Simulation summary

formula; symmetry; method; hole mass (harmonic mean over directions) [m_e]
w-BN; P63mc; WC; 0.694